We ran hybrid DFT (HSE06) on the (001) surface of AuAl (P4/nmm) (21.0 Å film) (remark: doubtful: it includes the strain energy of another functional's geometry) and found that its specific surface energy is 0.96 J m⁻².
When the (11-20) surface of LaAlWO6 (P312) (7.6 Å film) is calculated with DFT (r2SCAN), the specific surface energy is 1.35 J m⁻².
When a neutral germanium interstitial in CoNiGe4 (Fmmm) (pure-element reservoirs, 24-atom supercell) is calculated with SOGGA (remark: doubtful: it includes the strain energy of another functional's geometry), the formation enthalpy is 2.72 eV.
When Mn6Co5Ni(001) (Immm) (12.0 Å thick) is calculated with DFT (r2SCAN), the magnetization M is 2.40 Bohr magnetons per atom.